Computed values

Crystal & Space group & Functional & Remark & AlClBr$_2$–AlClI$_2$ mixing energy (P1 endmembers as reference) [meV atom⁻¹] \\
\hline
AlClIBr & P1 & r²SCAN0 & doubtful: it includes the strain energy of another functional's geometry & 8.602 \\